DFT results

| compound | space group | system | functional | perpendicular strain ε⊥ along the (112̄0) normal [%] |
|---|---|---|---|---|
| InNbC2 | P63mc | +1.2% biaxial strain in the (11-20) plane | DFT-PBEsol | -1.057 |
| BaPt5 | P6/mmm | +1% biaxial strain in the (11-20) plane | DFT-PBEsol | -1.001 |
| beta-quartz SiO₂ | - | under biaxial strain of +3% in the (112̄0) plane | DFT (LDA) | -3.162 |
| InTi₂C MAX phase | - | under biaxial strain of -0.75% in the (112̄0) plane | DFT-PBEsol | 0.339 |
| HfMn2 | P63/mmc | +2% biaxial strain in the (11-20) plane | DFT (LDA) | -2.570 |
| Al₂GaIn₂As₅ | R3m, no. 160 | under biaxial strain of -2% in the (112̄0) plane | DFT-PBEsol | 1.457 |
| PbSi₂C₃ | P6₃mc, no. 186 | under biaxial strain of +3% in the (112̄0) plane | DFT-PBEsol | -1.077 |
| ScLu₂YO₆ | R3, no. 146 | under biaxial strain of -1% in the (112̄0) plane | DFT-r2SCAN | 0.630 |
| hexagonal NiMg₂ | - | under biaxial strain of +0.5% in the (112̄0) plane | DFT-PBEsol | -0.323 |
| Al₃Ga₂YN₆ | P3m1, no. 156 | under biaxial strain of +3% in the (112̄0) plane | DFT-PBE | -1.593 |
| K2PtC2 | P-3m1 | +4.5% biaxial strain in the (11-20) plane | DFT-PBEsol | -3.146 |
| NbTaCN | P3m1, no. 156 | under biaxial strain of +1.2% in the (112̄0) plane | DFT-PBEsol | -1.555 |